Calculated properties

Q: What does r²SCAN+rVV10 give for the reaction MoO2Cl2 → MoO2Cl* + Cl* at a full inhibitor layer of (dimethylamino)trimethylsilane (bound by SiMe3(NMe2) → SiC5H14N* + ½ H2; 1.9 per nm²) on bare Cu(110) (1.08 nm² cell) (remark: not checked against measurements)?
A: The reaction energy before product desorption, relative to the separated reactants is -2.14 eV.

Task: estimate the rev-vdW-DF2//r²SCAN+rVV10 result for the reaction Hf(MeCp)2Me2 → C14H19Hf* + H* (by C-H scission; Hf(MeCp)2Me2 = dimethylbis(methylcyclopentadienyl)hafnium) at a full inhibitor layer of bis(dimethylamino)dimethylsilane (bound by SiMe2(NMe2)2 → SiC4H12N* + C2H6N*; 1.3 per nm²), less one molecule per cell, on W(110) (clean surface) (cell footprint 1.48 nm²) (remark: not checked against measurements).
Answer: reaction energy before product desorption, relative to the separated reactants -2.26 eV

Q: What does ωB97M-V//r²SCAN+rVV10 give for the reaction [C2H3O2]* + Mo(MeCp)(CO)2(NO) → [C2H3O2]Mo(MeCp)(CO)(NO)* + CO (Mo(MeCp)(CO)2(NO) = dicarbonyl(methylcyclopentadienyl)(nitrosyl)molybdenum) at a full inhibitor layer of acetic acid (bound by AcOH + OH* → C2H3O2* + H2O; 3.4 per nm²) on amorphous SiO2 with 4.1 OH per nm² (1.45 nm² cell) (remark: not checked against measurements; one patch of a glass that a learned potential made; the slab has a lower form)?
A: The reaction energy before product desorption, relative to the separated reactants is 0.32 eV and the reaction energy from the separated reactants to the separated products is 0.53 eV.

Task: estimate the HSE06-D3(BJ)//r²SCAN+rVV10 result for the reaction [C4H10O3P]* + Ru(tmm)(CO)3 → [C4H10O3P]Ru(tmm)(CO)2* + CO (Ru(tmm)(CO)3 = tricarbonyl(trimethylenemethane)ruthenium) at a full inhibitor layer of butylphosphonic acid (bound by BuPO3H2 + OH* → PC4H10O3* + H2O; 3.4 per nm²), less one molecule per cell, on amorphous MoO3 with an OH density of 4.1 nm⁻², as a model of native Mo oxide (cell footprint 1.46 nm²) (remark: not checked against measurements; its electronic state is in doubt; may be too low, as electrons probably enter the slab's coarsely sampled conduction band; one patch of a glass that a learned potential made; the reference layer relaxed to a lower form).
Answer: reaction energy before product desorption, relative to the separated reactants 0.70 eV and reaction energy from the separated reactants to the separated products 1.02 eV

Q: What does rev-vdW-DF2//r²SCAN+rVV10 give for the reaction O-H* + Hf(NO3)4 → O-Hf(NO3)3* + HNO3 at a full inhibitor layer of (dimethylamino)trimethylsilane (bound by SiMe3(NMe2) + H* → SiC3H9* + C2H7N; 2.5 per nm²) on amorphous HfO2 with 6.7 OH per nm² (1.19 nm² cell) (remark: not checked against measurements; one patch of a glass that a learned potential made)?
A: The reaction energy from the separated reactants to the separated products is -0.38 eV.

Q: What does r²SCAN+rVV10 give for the reaction AlH3(NMe3) → AlH2(NMe3)* + H* (AlH3(NMe3) = trihydrido(trimethylamine)aluminium) on clean (100) surface of TiN (cell footprint 1.16 nm²) (remark: not checked against measurements; its electronic state is in doubt)?
A: The reaction energy before product desorption, relative to the separated reactants is -1.22 eV.

Task: estimate the HSE06-D3(BJ)//r²SCAN+rVV10 result for the reaction N-H* + Ru(EtCp)2 → N-Ru(EtCp)* + EtCpH (Ru(EtCp)2 = bis(ethylcyclopentadienyl)ruthenium) at a full inhibitor layer of 1,2-ethanedithiol (bound by ethanedithiol + NH2* → C2H5S2* + NH3; 3.4 per nm²) on non-crystalline Si3N4 with 4.3 surface NH2 and 4.3 surface NH per square nanometer (cell footprint 1.16 nm²) (remark: not checked against measurements; its edge-sharing tetrahedra may be unusually reactive; one patch of a glass that a learned potential made; the reference layer relaxed to a lower form; the slab has a lower form).
Answer: reaction energy before product desorption, relative to the separated reactants 2.20 eV

Task: estimate the ωB97M-V//r²SCAN+rVV10 result for the reaction Ru(acac)2(CO)2 → RuC12H14O6* (in which its C bonds to the surface's O; Ru(acac)2(CO)2 = bis(acetylacetonato)dicarbonylruthenium) on m-ZrO2(-111) hydroxylated with 4.5 bridging OH nm⁻² (cell footprint 1.33 nm²) (remark: not checked against measurements).
Answer: reaction energy before product desorption, relative to the separated reactants -1.93 eV